- ZnRhF5 in C2/c: r2SCAN, with faces that PET-OMat relaxed and DFT didn't energy of formation for a particle size of 5 nm, from surface slabs optimised solely by an ML potential -2.017 eV atom⁻¹
- Zr3Cu2As2Te2 in P-3m1: PBEsol, with faces that PET-OMat relaxed and DFT didn't energy of formation for a particle size of 5 nm, from surface slabs optimised solely by an ML potential -0.543 eV atom⁻¹
- LiSc2CCl2 in P-3m1, face: (0 0 1): r2SCAN, with faces that PET-OMat relaxed and DFT didn't energy of formation for a particle size of 5 nm, from surface slabs optimised solely by an ML potential -1.541 eV atom⁻¹
- BaCeN2 in P4/nmm: BEEF-vdW, with faces that PET-OMat relaxed and DFT didn't energy of formation for a particle size of 5 nm, from surface slabs optimised solely by an ML potential -0.933 eV atom⁻¹
- Y2O3 in R-3c: r2SCAN, with faces that PET-OMat relaxed and DFT didn't energy of formation for a particle size of 5 nm, from surface slabs optimised solely by an ML potential -3.689 eV atom⁻¹
- Y2Os2I in P-6m2, face: (0 0 1): r2SCAN, with faces that PET-OMat relaxed and DFT didn't energy of formation for a particle size of 5 nm, from surface slabs optimised solely by an ML potential -0.503 eV atom⁻¹
- BaZrN2 in P4/nmm: r2SCAN, with faces that PET-OMat relaxed and DFT didn't energy of formation for a particle size of 5 nm, from surface slabs optimised solely by an ML potential -1.415 eV atom⁻¹
- BeAl2S4 in I-4: r2SCAN, with faces that PET-OMat relaxed and DFT didn't energy of formation for a particle size of 5 nm, from surface slabs optimised solely by an ML potential -1.156 eV atom⁻¹
- NiBe3Al2 in R-3m, face: (0 0 1): r2SCAN, with faces that PET-OMat relaxed and DFT didn't energy of formation for a particle size of 5 nm, from surface slabs optimised solely by an ML potential -0.172 eV atom⁻¹
- kyawthuite (bismuth antimonate): r2SCAN, with faces that PET-OMat relaxed and DFT didn't energy of formation for a particle size of 5 nm, from surface slabs optimised solely by an ML potential -1.441 eV atom⁻¹
- SrNbB4 in P6/mmm: PBE, with faces that PET-OMat relaxed and DFT didn't energy of formation for a particle size of 5 nm, from surface slabs optimised solely by an ML potential -0.282 eV atom⁻¹
- CsGdO2 in P63/mmc: r2SCAN, with faces that PET-OMat relaxed and DFT didn't energy of formation for a particle size of 5 nm, from surface slabs optimised solely by an ML potential -2.756 eV atom⁻¹